Computed values

- NiTe in R3m: HSEsol N(E) within ~0.2 eV of EF 0.335 states/eV per atom
- CaNi2Si in P63/mmc: HSE06 N(E) within ~0.2 eV of EF 0.400 states/eV per atom